| Compound | Symmetry | System | Theory | Remark | Result |
|---|---|---|---|---|---|
| Gd₃CuO₆ | R3̄, #148 | temperature: 300 | Boltzmann equation in r2SCAN+U | without scattering by spins | isotropically averaged lattice contribution to the thermal conductivity at room temperature (DFT+U, r2SCAN functional) 6.03 W/m·K; lattice thermal conductivity along the least conductive direction at room temperature (BTE, r2SCAN+U) 4.87 W/m·K; lattice thermal conductivity anisotropy κ_max/κ_min at room temperature (r2SCAN+U, BTE) 1.36 |
| MnVO₄ | C2/c, #15 | temperature: 300 | Boltzmann equation in r2SCAN+U | without scattering by spins | isotropically averaged lattice contribution to the thermal conductivity at room temperature (DFT+U, r2SCAN functional) 8.17 W/m·K; lattice thermal conductivity along the least conductive direction at room temperature (BTE, r2SCAN+U) 4.49 W/m·K; lattice thermal conductivity anisotropy κ_max/κ_min at room temperature (r2SCAN+U, BTE) 2.53 |
| Ba2LaCu2NbO8 | Ima2 | temperature: 300 | Boltzmann equation in r2SCAN+U | without scattering by spins | isotropically averaged lattice contribution to the thermal conductivity at room temperature (DFT+U, r2SCAN functional) 3.67 W/m·K; lattice thermal conductivity along the least conductive direction at room temperature (BTE, r2SCAN+U) 2.24 W/m·K; lattice thermal conductivity anisotropy κ_max/κ_min at room temperature (r2SCAN+U, BTE) 1.97 |
| Ni₄SnGeO₈ | Immm, #71 | temperature: 300 | Boltzmann equation in r2SCAN+U | without scattering by spins | isotropically averaged lattice contribution to the thermal conductivity at room temperature (DFT+U, r2SCAN functional) 10.45 W/m·K; lattice thermal conductivity along the least conductive direction at room temperature (BTE, r2SCAN+U) 8.07 W/m·K; lattice thermal conductivity anisotropy κ_max/κ_min at room temperature (r2SCAN+U, BTE) 1.81 |
| LaBiMn₄O₁₂ | P3̄1m, #162 | temperature: 300 | Boltzmann equation in r2SCAN+U | without scattering by spins | isotropically averaged lattice contribution to the thermal conductivity at room temperature (DFT+U, r2SCAN functional) 8.28 W/m·K; lattice thermal conductivity along the least conductive direction at room temperature (BTE, r2SCAN+U) 4.86 W/m·K; lattice thermal conductivity anisotropy κ_max/κ_min at room temperature (r2SCAN+U, BTE) 2.05 |
| Ga₄V₂O₉ | C2/m, #12 | temperature: 300 | Boltzmann equation in r2SCAN+U | without scattering by spins | isotropically averaged lattice contribution to the thermal conductivity at room temperature (DFT+U, r2SCAN functional) 14.46 W/m·K; lattice thermal conductivity along the least conductive direction at room temperature (BTE, r2SCAN+U) 11.96 W/m·K; lattice thermal conductivity anisotropy κ_max/κ_min at room temperature (r2SCAN+U, BTE) 1.56 |
| MgFeGaO4 | P4122 | temperature: 300 | Boltzmann equation in r2SCAN+U | without scattering by spins | isotropically averaged lattice contribution to the thermal conductivity at room temperature (DFT+U, r2SCAN functional) 28.09 W/m·K; lattice thermal conductivity along the least conductive direction at room temperature (BTE, r2SCAN+U) 27.84 W/m·K; lattice thermal conductivity anisotropy κ_max/κ_min at room temperature (r2SCAN+U, BTE) 1.03 |
| Ni₅O₈ | R3̄m, #166 | temperature: 300 | Boltzmann equation in r2SCAN+U | without scattering by spins | isotropically averaged lattice contribution to the thermal conductivity at room temperature (DFT+U, r2SCAN functional) 30.21 W/m·K; lattice thermal conductivity along the least conductive direction at room temperature (BTE, r2SCAN+U) 12.63 W/m·K; lattice thermal conductivity anisotropy κ_max/κ_min at room temperature (r2SCAN+U, BTE) 3.09 |
| RbCu5V3O13 | P-1 | temperature: 300 | Boltzmann equation in r2SCAN+U | without scattering by spins | isotropically averaged lattice contribution to the thermal conductivity at room temperature (DFT+U, r2SCAN functional) 1.78 W/m·K; lattice thermal conductivity along the least conductive direction at room temperature (BTE, r2SCAN+U) 1.26 W/m·K; lattice thermal conductivity anisotropy κ_max/κ_min at room temperature (r2SCAN+U, BTE) 1.70 |
| CdMnSnO₄ | P4₁22, #91 | temperature: 300 | Boltzmann equation in r2SCAN+U | without scattering by spins | isotropically averaged lattice contribution to the thermal conductivity at room temperature (DFT+U, r2SCAN functional) 7.45 W/m·K; lattice thermal conductivity along the least conductive direction at room temperature (BTE, r2SCAN+U) 7.21 W/m·K; lattice thermal conductivity anisotropy κ_max/κ_min at room temperature (r2SCAN+U, BTE) 1.10 |
| low-temperature tetragonal La₂CoO₄ | - | temperature: 300 | Boltzmann equation in r2SCAN+U | without scattering by spins | isotropically averaged lattice contribution to the thermal conductivity at room temperature (DFT+U, r2SCAN functional) 2.50 W/m·K; lattice thermal conductivity along the least conductive direction at room temperature (BTE, r2SCAN+U) 2.51 W/m·K; lattice thermal conductivity anisotropy κ_max/κ_min at room temperature (r2SCAN+U, BTE) 1.00 |
| CuCdMn₂O₆ | C2/m, #12 | temperature: 300 | Boltzmann equation in r2SCAN+U | without scattering by spins | isotropically averaged lattice contribution to the thermal conductivity at room temperature (DFT+U, r2SCAN functional) 8.77 W/m·K; lattice thermal conductivity along the least conductive direction at room temperature (BTE, r2SCAN+U) 5.91 W/m·K; lattice thermal conductivity anisotropy κ_max/κ_min at room temperature (r2SCAN+U, BTE) 1.75 |
| Rb2NaVOF5 | I4mm | temperature: 300 | Boltzmann equation in r2SCAN+U | without scattering by spins | isotropically averaged lattice contribution to the thermal conductivity at room temperature (DFT+U, r2SCAN functional) 1.93 W/m·K; lattice thermal conductivity along the least conductive direction at room temperature (BTE, r2SCAN+U) 1.91 W/m·K; lattice thermal conductivity anisotropy κ_max/κ_min at room temperature (r2SCAN+U, BTE) 1.02 |
| RbCrV2O7 | P21/c | temperature: 300 | Boltzmann equation in r2SCAN+U | without scattering by spins | isotropically averaged lattice contribution to the thermal conductivity at room temperature (DFT+U, r2SCAN functional) 1.58 W/m·K; lattice thermal conductivity along the least conductive direction at room temperature (BTE, r2SCAN+U) 1.38 W/m·K; lattice thermal conductivity anisotropy κ_max/κ_min at room temperature (r2SCAN+U, BTE) 1.37 |
| Cu8Fe2O5(PO4)4 | C2 | temperature: 300 | Boltzmann equation in r2SCAN+U | without scattering by spins | isotropically averaged lattice contribution to the thermal conductivity at room temperature (DFT+U, r2SCAN functional) 1.55 W/m·K |
| Mn2GeO4 | Fd-3m | temperature: 300 | Boltzmann equation in r2SCAN+U | without scattering by spins | isotropically averaged lattice contribution to the thermal conductivity at room temperature (DFT+U, r2SCAN functional) 11.8 W/m·K; lattice thermal conductivity along the least conductive direction at room temperature (BTE, r2SCAN+U) 11.80 W/m·K; lattice thermal conductivity anisotropy κ_max/κ_min at room temperature (r2SCAN+U, BTE) 1.00 |
| NiAsO₃ | P3̄1m, #162 | temperature: 300 | Boltzmann equation in r2SCAN+U | without scattering by spins | isotropically averaged lattice contribution to the thermal conductivity at room temperature (DFT+U, r2SCAN functional) 19.1 W/m·K; lattice thermal conductivity along the least conductive direction at room temperature (BTE, r2SCAN+U) 14.76 W/m·K; lattice thermal conductivity anisotropy κ_max/κ_min at room temperature (r2SCAN+U, BTE) 1.44 |
| Na₂Ni₃O₅ | P1̄, #2 | temperature: 300 | Boltzmann equation in r2SCAN+U | without scattering by spins | isotropically averaged lattice contribution to the thermal conductivity at room temperature (DFT+U, r2SCAN functional) 7.72 W/m·K; lattice thermal conductivity along the least conductive direction at room temperature (BTE, r2SCAN+U) 5.49 W/m·K; lattice thermal conductivity anisotropy κ_max/κ_min at room temperature (r2SCAN+U, BTE) 1.94 |
| Mn2VO5 | Pnma | temperature: 300 | Boltzmann equation in r2SCAN+U | without scattering by spins | isotropically averaged lattice contribution to the thermal conductivity at room temperature (DFT+U, r2SCAN functional) 2.48 W/m·K; lattice thermal conductivity along the least conductive direction at room temperature (BTE, r2SCAN+U) 2.04 W/m·K; lattice thermal conductivity anisotropy κ_max/κ_min at room temperature (r2SCAN+U, BTE) 1.51 |
| Fe2WO6 | P42/mnm | temperature: 300 | Boltzmann equation in r2SCAN+U | without scattering by spins | isotropically averaged lattice contribution to the thermal conductivity at room temperature (DFT+U, r2SCAN functional) 7.40 W/m·K; lattice thermal conductivity along the least conductive direction at room temperature (BTE, r2SCAN+U) 6.82 W/m·K; lattice thermal conductivity anisotropy κ_max/κ_min at room temperature (r2SCAN+U, BTE) 1.12 |
| LaMoO₃ | Pnma, #62 | temperature: 300 | Boltzmann equation in r2SCAN+U | without scattering by spins | isotropically averaged lattice contribution to the thermal conductivity at room temperature (DFT+U, r2SCAN functional) 5.20 W/m·K; lattice thermal conductivity along the least conductive direction at room temperature (BTE, r2SCAN+U) 5.02 W/m·K; lattice thermal conductivity anisotropy κ_max/κ_min at room temperature (r2SCAN+U, BTE) 1.07 |
| ScVO₃ | Ibca, #73 | temperature: 300 | Boltzmann equation in r2SCAN+U | without scattering by spins | isotropically averaged lattice contribution to the thermal conductivity at room temperature (DFT+U, r2SCAN functional) 16.15 W/m·K; lattice thermal conductivity along the least conductive direction at room temperature (BTE, r2SCAN+U) 14.98 W/m·K; lattice thermal conductivity anisotropy κ_max/κ_min at room temperature (r2SCAN+U, BTE) 1.12 |
| MgCoO₂ | P4/mmm, #123 | temperature: 300 | Boltzmann equation in r2SCAN+U | without scattering by spins | isotropically averaged lattice contribution to the thermal conductivity at room temperature (DFT+U, r2SCAN functional) 28.3 W/m·K; lattice thermal conductivity along the least conductive direction at room temperature (BTE, r2SCAN+U) 25.19 W/m·K; lattice thermal conductivity anisotropy κ_max/κ_min at room temperature (r2SCAN+U, BTE) 1.28 |
| NiVO4 | C2/c | temperature: 300 | Boltzmann equation in r2SCAN+U | without scattering by spins | isotropically averaged lattice contribution to the thermal conductivity at room temperature (DFT+U, r2SCAN functional) 10.77 W/m·K; lattice thermal conductivity along the least conductive direction at room temperature (BTE, r2SCAN+U) 7.76 W/m·K; lattice thermal conductivity anisotropy κ_max/κ_min at room temperature (r2SCAN+U, BTE) 1.85 |